Calculated properties

Al3Mo5 [I4/mcm], (001) face, 8.8 Å thick film; r²SCAN; mean distance to the nearest neighbour 2.553 Å; distance between the film's outermost nuclei 7.298 Å; shortest distance between two atoms 2.470 Å